Calculated properties

DFT (PBE) run on orthorhombic AlIn2As2Sb(100) (Imm2), 6.5 Å thick layer finished: E_surf = 0.49 J/m^2
DFT (PBE) run on nantokite (cuprous chloride), (110) surface, 5.8 Å thick layer (remark: doubtful: the cells may differ in a second way, such as a distortion that only some of them made, so their differences needn't come from the stated change) finished: E_surf = -0.08 J/m^2
DFT (PBEsol) run on monoclinic Li3Na3Cl4I2(110) (P2/m), 6.9 Å thick layer finished: E_surf = 0.18 J/m^2
DFT (r2SCAN) run on chalcopyrite zinc tin arsenide(110) (I-42d), 6.2 Å thick layer finished: E_surf = 0.70 J/m^2
SevenNet-l3i5 (machine-learned potential) run on CoNiAs2 (P-3m1), (10-10) surface, 9.4 Å film finished: E_surf = 0.87 J/m^2
vdW-DF-C09 run on trigonal ZrCu2P2(0001) (P-3m1), 6.1 Å thick layer (remark: doubtful: it includes the strain energy of another functional's geometry) finished: E_surf = 1.19 J/m^2
MACE-MPA-0 (machine-learned potential) run on WMoSi4 (C2/m), (100) surface, 11.7 Å film finished: E_surf = 2.24 J/m^2
PET-MAD-S 1.6 (machine-learned potential) run on delta-WN (P-6m2), (11-20) surface, 5.7 Å film finished: E_surf = 1.91 J/m^2